Simulation summary

formula & space group & case & functional & remark & result \\
\hline
Mo₃Al₈ & C2/m & v_{Mo}-Oᵢ pair, vacant Mo 4i position, β = 101° & r2SCAN & not checked against measurements & ΔEf relative to the most stable O site (Al-rich limit set by E_f = 0 for a native defect) 0.29 eV; ΔEf relative to the most stable O site (Mo-rich limit set by E_f = 0 for a native defect) 1.55 eV; E_f − E_f,min for O sites at mid-range chemical potentials 0.29 eV \\
clean Si-Co-Si trilayer-terminated CoSi₂(111) & - & surface Co atom (bonded to 7 Si, and to In of the adsorbate; 0.6 Å below the adsorbate-free surface's top heavy atom; one of 3 alike) beside reacted InMe3 (split into CH3In (on Co and Si), CH3 (on Co and Si) and CH3 (on Si)), coverage 0.91 × 10¹⁴ cm⁻² & RPBE ΔSCF on r2SCAN+rVV10 geometries & its lab check passed, but had no case like this; other products may be lower & ΔEB(Co 2p3/2) relative to the substrate line -0.22 eV \\
near-interface interstitial H atom in the Al₂O₃-on-Al₀.₂₅Ga₀.₇₅N(0001) stack & - & 4.8 Å from interface 1 into the amorphous Al₂O₃ layer, Ga-polar Al₀.₂₅Ga₀.₇₅N(0001) in contact with a-Al₂O₃, +1 charge state bonded to 1 O, -1 charge state bonded to 1 Al & HSE06 & one site in one model & spin-only total magnetic moment of the supercell, charge state +1 0.00 μB; d_min of the H atom (bond to O, q = +1) 0.985 Å; q_IAO(H), charge state +1 0.37 e \\
surface reaction N₂H₄(ads) → NH₂NH(ads) + H(ads) on Ir(111) precovered with 1.2 ethylcyclopentadienyl groups per nm² & - & simulation cell of 1.61 nm² in the surface plane & rev-vdW-DF2 & this method missed its lab check on clean surfaces' barriers & intrinsic activation energy of the surface step, from the adsorbed reactant 0.71 eV; Ea,rev (from separately adsorbed products) 0.83 eV \\
PF₂ on Al-terminated Ni₂Al₃(10-11) & - & - & RPBE//rev-vdW-DF2 & the same calculation in rev-vdW-DF2 missed its lab check; some starts fell apart, so it may be short-lived & formation energy w.r.t. HF(g) + PH₃(g) + H₂(g) -1.28 eV \\
monoclinic hafnium oxide & - & Ti_{Hf}-Sr_{Hf} pair, charge -1, spin 1/2, about C1 symmetry, nucleus: Hf with 7 O at 2.04 to 2.21 Å, 2.16 Å from the atom with the most spin & r2SCAN on HSE06 geometries & this charge is never the stable one; the isotropic part lacks core polarization & ¹⁷⁷Hf isotropic hyperfine parameter a_iso -11.2 MHz; dipolar ¹⁷⁷Hf hyperfine coupling constant T (A∥ = a_iso + 2T) -0.57 MHz \\
SiHCl₃* → SiHCl₂* + Cl* step on Si-terminated t-MoSi₂(112) at a N(CH₃)₂ precoverage of 4.0 nm⁻² & - & simulation cell of 1.24 nm² in the surface plane & harmonic transition-state theory on r2SCAN+rVV10//rev-vdW-DF2 & the same calculation in rev-vdW-DF2 missed its lab check on clean surfaces' barriers; the barrier may be too low, as DFT didn't follow the whole path & log10 k_fwd (s⁻¹) at 200 °C 1.2; log10 k_fwd (s⁻¹) at 300 °C 3.3; log10 k_fwd (s⁻¹) at 400 °C 4.8; log10(k_rev/s⁻¹) at 300 °C, per site at unit coverages 0.0; log10(sr) at 300 °C, with sr the reactive sticking coefficient without blocking by the layer -10.1 \\
hydroxylated h-La₂O₃(0001) with 10.0 OH/nm² & - & reaction O-H* + LaCp3 → O-La(C5H5)2* + CpH (first ligand exchange), 1.20 nm² slab cell & r2SCAN+rVV10 & - & La-O bond length of the newly formed bond in the product 2.49 Å \\